Computed values

With DFT (r2SCAN), we obtain for orthorhombic Ti2IrPt5 in #55 an interband ε2 (3 eV) of 34 and an interband ε2 (5 eV) of 7.3.

With DFT (r2SCAN), we obtain for monoclinic Sc2HfZrN4 in #10 an interband ε2 (0.5 eV) of 1.6, an interband ε2 (0.75 eV) of 1.9, an interband ε2 (1 eV) of 1.8, an interband ε2 (1.25 eV) of 1.2, an interband ε2 (1.5 eV) of 0.82 and an interband ε2 (2 eV) of 0.37.

With DFT (r2SCAN), we obtain for tetragonal CaCo2Si2 in #139 an interband ε2 (3 eV) of 10 and an interband ε2 (5 eV) of 5.9.

With r2SCAN+rVV10, we obtain for tetragonal Sr2CoN in #123 an interband ε2 (3 eV) of 4.9 and an interband ε2 (5 eV) of 3.1.

Calculations on Ba2Sn2As2P in C2/m with r2SCAN+rVV10 yield an interband ε2 (0.5 eV) of 8.0, an interband ε2 (0.75 eV) of 6.1, an interband ε2 (1 eV) of 5.9, an interband ε2 (1.25 eV) of 8.9, an interband ε2 (1.5 eV) of 8.8 and an interband ε2 (2 eV) of 11.

With DFT (r2SCAN), we obtain for orthorhombic Sc3RuPt2Ge3 in #38 an interband ε2 (0.5 eV) of 32, an interband ε2 (0.75 eV) of 26, an interband ε2 (1 eV) of 22, an interband ε2 (1.25 eV) of 19, an interband ε2 (1.5 eV) of 16 and an interband ε2 (2 eV) of 15.

With DFT (r2SCAN), we obtain for tetragonal LaY2In in #123 an interband ε2 (0.5 eV) of 23, an interband ε2 (0.75 eV) of 27, an interband ε2 (1 eV) of 29, an interband ε2 (1.25 eV) of 28, an interband ε2 (1.5 eV) of 27 and an interband ε2 (2 eV) of 19.

With r2SCAN+rVV10, we obtain for MgBi2 in C2/m an interband ε2 (3 eV) of 14 and an interband ε2 (5 eV) of 5.2.

With DFT (r2SCAN), we obtain for rhombohedral Sc4Pd2CuAu in #166 an interband ε2 (3 eV) of 6.2 and an interband ε2 (5 eV) of 10.

Calculations on tetragonal CaSc3Zn4 in #123 with DFT (r2SCAN) yield an interband ε2 (3 eV) of 11 and an interband ε2 (5 eV) of 4.9.

Calculations on tetragonal Pd4AgZn5 in #123 with DFT (r2SCAN) yield an interband ε2 (0.5 eV) of 51, an interband ε2 (0.75 eV) of 24, an interband ε2 (1 eV) of 17, an interband ε2 (1.25 eV) of 11, an interband ε2 (1.5 eV) of 8.3 and an interband ε2 (2 eV) of 6.8.

With DFT (r2SCAN), we obtain for Sc5IrCu4 in P4/mmm an interband ε2 (0.5 eV) of 74, an interband ε2 (0.75 eV) of 28, an interband ε2 (1 eV) of 18, an interband ε2 (1.25 eV) of 11, an interband ε2 (1.5 eV) of 11 and an interband ε2 (2 eV) of 7.8.

With DFT (r2SCAN), we obtain for cubic Pd3Bi2Se2 in #199 an interband ε2 (0.5 eV) of 48, an interband ε2 (0.75 eV) of 47, an interband ε2 (1 eV) of 40, an interband ε2 (1.25 eV) of 28, an interband ε2 (1.5 eV) of 21 and an interband ε2 (2 eV) of 17.

Calculations on triclinic Bi2Pd3RhO8 in #2 with DFT (r2SCAN) yield an interband ε2 (3 eV) of 6.7 and an interband ε2 (5 eV) of 9.1.

With DFT (r2SCAN), we obtain for Sc3Ag8 in C2/m an interband ε2 (0.5 eV) of 53, an interband ε2 (0.75 eV) of 49, an interband ε2 (1 eV) of 35, an interband ε2 (1.25 eV) of 24, an interband ε2 (1.5 eV) of 20 and an interband ε2 (2 eV) of 15.

With r2SCAN+rVV10, we obtain for hexagonal Y4As3Te in #194 an interband ε2 (0.5 eV) of 15, an interband ε2 (0.75 eV) of 28, an interband ε2 (1 eV) of 8.1, an interband ε2 (1.25 eV) of 2.5, an interband ε2 (1.5 eV) of 1.1 and an interband ε2 (2 eV) of 5.7.

With DFT (r2SCAN), we obtain for orthorhombic HfIr6Al5 in #71 an interband ε2 (0.5 eV) of 43, an interband ε2 (0.75 eV) of 39, an interband ε2 (1 eV) of 23, an interband ε2 (1.25 eV) of 19, an interband ε2 (1.5 eV) of 16 and an interband ε2 (2 eV) of 13.

Calculations on tetragonal Sc5Ru4Ir in #123 with DFT (r2SCAN) yield an interband ε2 (3 eV) of 12 and an interband ε2 (5 eV) of 13.

With DFT (r2SCAN), we obtain for tetragonal Ba2Pt4Ge3Bi in #115 an interband ε2 (0.5 eV) of 52, an interband ε2 (0.75 eV) of 35, an interband ε2 (1 eV) of 37, an interband ε2 (1.25 eV) of 24, an interband ε2 (1.5 eV) of 22 and an interband ε2 (2 eV) of 20.

Calculations on Mg5AlSn4 in P4/mmm with DFT (r2SCAN) yield an interband ε2 (3 eV) of 8.7 and an interband ε2 (5 eV) of 2.2.

With DFT (r2SCAN), we obtain for Sr2Ag2Al in C2/m an interband ε2 (3 eV) of 4.3 and an interband ε2 (5 eV) of 3.2.

Calculations on orthorhombic Y6Zn5In in #71 with DFT (r2SCAN) yield an interband ε2 (3 eV) of 14 and an interband ε2 (5 eV) of 4.7.

Calculations on rhombohedral Fe3Rh4Zn in #166 with DFT (r2SCAN) yield an interband ε2 (3 eV) of 21 and an interband ε2 (5 eV) of 6.1.

Calculations on tetragonal CaHfNi2 in #123 with DFT (r2SCAN) yield an interband ε2 (3 eV) of 8.8 and an interband ε2 (5 eV) of 8.5.

Calculations on orthorhombic Pd2P in #62 with DFT (r2SCAN) yield an interband ε2 (0.5 eV) of 64, an interband ε2 (0.75 eV) of 40, an interband ε2 (1 eV) of 29, an interband ε2 (1.25 eV) of 24, an interband ε2 (1.5 eV) of 22 and an interband ε2 (2 eV) of 19.

Calculations on tetragonal Rh2WO6 in #136 with DFT (r2SCAN) yield an interband ε2 (3 eV) of 7.0 and an interband ε2 (5 eV) of 7.2.

Calculations on orthorhombic ScRuSi2 in #62 with DFT (r2SCAN) yield an interband ε2 (0.5 eV) of 30, an interband ε2 (0.75 eV) of 21, an interband ε2 (1 eV) of 21, an interband ε2 (1.25 eV) of 19, an interband ε2 (1.5 eV) of 16 and an interband ε2 (2 eV) of 20.

Calculations on tetragonal YPd2Al2 in #129 with DFT (r2SCAN) yield an interband ε2 (3 eV) of 4.2 and an interband ε2 (5 eV) of 6.9.

Calculations on tetragonal AgCuHgSnS4 in #82 with DFT (r2SCAN) yield an interband ε2 (0.5 eV) of 3.3, an interband ε2 (0.75 eV) of 3.1, an interband ε2 (1 eV) of 3.0, an interband ε2 (1.25 eV) of 3.3, an interband ε2 (1.5 eV) of 4.3 and an interband ε2 (2 eV) of 5.0.

With DFT (r2SCAN), we obtain for tetragonal Hf4RhAu in #123 an interband ε2 (0.5 eV) of 46, an interband ε2 (0.75 eV) of 51, an interband ε2 (1 eV) of 34, an interband ε2 (1.25 eV) of 24, an interband ε2 (1.5 eV) of 26 and an interband ε2 (2 eV) of 21.

Calculations on rhombohedral Mg2Ni3Ga2 in #166 with DFT (r2SCAN) yield an interband ε2 (0.5 eV) of 42, an interband ε2 (0.75 eV) of 49, an interband ε2 (1 eV) of 32, an interband ε2 (1.25 eV) of 28, an interband ε2 (1.5 eV) of 17 and an interband ε2 (2 eV) of 13.

Calculations on tetragonal BaZnAs2 in #139 with r2SCAN+rVV10 yield an interband ε2 (3 eV) of 6.8 and an interband ε2 (5 eV) of 12.